Simulation summary

DFT-PBEsol run on BaCu2InS4 in I222 finished: bulk modulus B = 63 GPa
PBEsol+DMFT run on RuGe in P6/mmm, no. 191, lattice parameters set to FeGe values finished: long-time d-shell moment in the paramagnet (maximum over sites) = 0.273 μ_B, maximum equal-time d-shell moment = 1.480 μ_B, quasiparticle mass enhancement 1/Z = 1.301